Computed values

A potassium substitutional on lithium in a sheet of Li2PdI6 (site fraction 1/8) was studied in TM, where its ionization potential (IP) equals 6.27 eV.